Simulation summary

With GGA-PBEsol, we obtain for Al,Ce-codoped t-HfO2 (P42/nmc) with 12.5% Al and 6.25% Ce on the cation sublattice and 3.12% of O sites vacant for charge compensation (stress-free, Hf26Al4Ce2O62 SQS supercell, one configuration) (remark: the same calculation in r2SCAN+rVV10 missed its lab check; the tetragonal cell is distorted, and is tetragonal only on average) an average low-frequency dielectric constant at constant strain of 27.3, a smallest principal value of εr^S (static) of 21.1, a middle principal static relative permittivity at fixed strain of 27.9 and an ε_max^S (static, largest principal value) of 32.9. With r2SCAN+rVV10, we obtain for CO2 adsorbed on hydroxylated monoclinic HfO2(-111), with 2.3 terminal OH, 2.3 bridging OH and 2.3 H2O per nm² (molecular adsorbate, areal density 0.76 nm⁻²) a substrate deformation energy E_def,sub of 1.66 eV, an adsorbate contribution to the deformation energy of 2.66 eV, an interaction energy between the distorted adsorbate and distorted surface of -5.19 eV, a nonlocal vdW term of the adsorption energy of -0.24 eV, a zero-point vibrational energy difference upon adsorption of 0.07 eV and a maximum harmonic frequency of the adsorbate of 1714 cm^-1. With r2SCAN+rVV10, we obtain for CF2/GaAs(110), clean surface (molecular adsorbate, areal density 0.74 nm⁻²) (remark: a bond of the surface opens) an adsorbate charge state from Bader charge analysis (net charge, electron gain negative) of -0.73 e and a vacuum-level change caused by the adsorbate of 0.25 eV. Calculations on the reaction O-H* + MoCl5 → O-MoCl4* + HCl at a full inhibitor layer of tris(dimethylamino)(methyl)silane (bound by SiMe(NMe2)3 + H* → SiC5H15N2* + C2H7N; 1.4 per nm²) on a-SiO2 with an OH site density of 4.1 sites/nm² (1.45 nm² surface unit cell, gas-phase pressure of 10 Pa) with transition-state theory on HSE06-D3(BJ)//r2SCAN+rVV10 (remark: not checked against measurements; from a constrained structure, not a true saddle; its electronic state is in doubt; one patch of a glass that a learned potential made; the adsorbed precursor is ionized, so this holds only at about one per cell; the slab has a lower form; with estimated vibrations) yield a log10 of the net rate per site in s⁻¹ at 250 °C, ignoring competing reactions of 0.3, a log10 of the net rate per site in s⁻¹ at 400 °C, ignoring competing reactions of 0.1 and a log10 of the net rate per site in s⁻¹ at 550 °C, ignoring competing reactions of 0.0. Calculations on the second transition state in the aqueous cleavage of the Si-O bond of Si(OH)3-OHf(OH)3 (a cluster model of a silicate of Hf) by water (3 further explicit waters, in pure water, associative path; at this point: Si-O breaks) with ωB97M-V/SMD//B3LYP-D4 yield a Wiberg index of the scissile Si–O bond to the leaving group of 0.24, a partial charge on the central Si from IAO population analysis of 1.89 e and a charge of the departing O atom in the intrinsic atomic orbital basis of -0.85 e. With r²SCAN, we obtain for an O atom (bonded to 2 In and 1 Ga at 1.85 to 2.19 Å) in amorphous In-Ga-Zn oxide (In:Ga:Zn = 4:1:1) (defect-free, quenched sample 2) (remark: such values missed their lab check; a learned potential made the glass) a C_Q (e²qQ/h) of ¹⁷O of 4.50 MHz and an EFG asymmetry parameter η of 0.65. Calculations on NiCl2 adsorbed on the Si-terminated NiSi2(111) surface with rev-vdW-DF2 yield a nearest surface Si distance from adsorbate Ni of 2.32 angstrom, a minimum Ni(ads)-Ni(surf) bond distance of 2.50 angstrom, a nearest surface Si distance from adsorbate Cl of 2.23 angstrom and a maximum Ni-Cl bond length within the adsorbate of 2.46 angstrom. With DD-r2SCAN, we obtain for a chromium substitutional on indium in bixbyite In2O3 (space group Ia-3) (In site with O coordination number 6 and average bond distance 2.18 Å, supercell moment 2 μB for charge +1, 3 μB for charge 0, metastable atomic arrangement for charge +1) (remark: the host also self-traps holes; such barriers missed their lab check, and real ones can be far lower) a Marcus-theory energy barrier to hole capture, initial charge 0 of 0.01 eV. Calculations on the second transition state in the aqueous oxidation of the Ge-Si bond of Ge(OH)3-SiH3 (a cluster model of SiGe) by peracetic acid (3 further explicit waters, etchant at 1 mol/L, multistep oxidation; at this point: H transfer) with B3LYP-D4/C-PCM yield an interatomic distance r(Ge-Si) for the bond to the departing group of 2.444 angstrom and an imag. freq. (abs. value) of 653 cm^-1. Calculations on the pre-reactive complex for gas-phase ligand exchange between AlF3 and AlH(CH3)2 to form AlHF2 and Al(CH3)2F (total electron spin 0) with ωB97X-D3(BJ) yield a molar entropy at 298 K and 1 bar referenced to the isolated reactants of -171.7 J/(mol K), an Al-Al bond length, additional bond between the reaction partners of 2.66 angstrom, an aluminum–aluminum Mayer bond order for the additional bond joining the two reactants of 0.14, an aluminum–carbon interatomic distance for the additional bond joining the reactants of 2.05 angstrom, an Al–C Mayer BO (additional inter-reactant bond) of 0.71 and a sum of Hirshfeld charges on the atoms of the first reactant of -0.17 e. Calculations on a Ga atom (bonded to 4 O at 1.83 to 1.86 Å) in In-Ga-Zn oxide (amorphous, 2:2:1 metal atomic ratio) (pristine structure from quench run 1) with r²SCAN (remark: such values missed their lab check; a learned potential made the glass) yield a C_Q(⁷¹Ga) of -13.4 MHz and an EFG asymmetry parameter η of 0.88. With HSE06 (partly with r2SCAN force constants) + T-matrix and Boltzmann transport, we obtain for Zn on C's site in 4H-SiC (space group P63mc) (4H polytype, hexagonal (h) C site, charge -1, 1 unpaired electron, no free-carrier scattering, 1e20 defects/cm³, 300 K, relaxation-time approximation) (remark: the same calculation in r2SCAN missed its lab check on dopants that give free carriers; the defect's scattering is probably a little low; leaves out scattering by the defect's spin or reorientation; rough, as its electronic state depends on the k-points) a frequency at which the cumulative κL reaches 50% of its total of 3.6 THz and a phonon mean free path at 50% cumulative thermal conductivity of 120 nm. Calculations on a pair made of a magnesium substitutional on silicon and a hafnium substitutional on silicon in β-Si3N4 (charge -2, C1 but nearly Cs symmetry, local vibrational mode: the highest of 4, mostly of atoms other than the defect's Mg) with r²SCAN yield a kinetic energy distribution (KED) fraction for the more strongly contributing of 2 N atoms located 1.91 Å from the defect Mg of 0.47 and a fraction of the mode's kinetic energy on an N atom 1.91 Å from the defect's Mg (smaller fraction of 2 such atoms) of 0.26. With r²SCAN, we obtain for C at the Ir(111)/N-terminated wurtzite AlN(000-1) coincidence interface (on the most open Ir position, 1 solute per 0.77 nm², 4:3 surface-cell ratio, 30° in-plane rotation, AlN under 1% and 1% strain) (remark: not checked against measurements; an idealized interface, with no sites tried inside the AlN; the solute relaxes over 1 Å off that site) a segregation energy relative to an interstitial site in bulk Ir (negative = favorable segregation) of -0.82 eV. Calculations on an O vacancy with added 2 F near the interface of amorphous HfO2 on amorphous InGaZnO4 (0.8 Å into the amorphous InGaZnO4 from interface 1) with HSE (remark: one site in one model; a nearby site is lower; a lower state of another sort isn't counted; includes a wider rearrangement of the stack; a lower structure may be missing; not checked against measurements) yield a ΔE_pass relative to F2 molecules, EF at mid-gap of a-InGaZnO4 (negative = exothermic) of -4.18 eV and a ΔE_rxn for passivation from 2 HF releasing H2 (exothermic negative), at mid-gap EF of amorphous InGaZnO4 of 1.63 eV. Calculations on the gas-phase dissociation MoO2Cl2(SMe2) → MoO2Cl(SMe2) + Cl with B2GP-PLYP-D3(BJ)//ωB97X-D3(BJ) (remark: not checked against measurements) yield a bond dissociation energy at 0 K of 3.56 eV.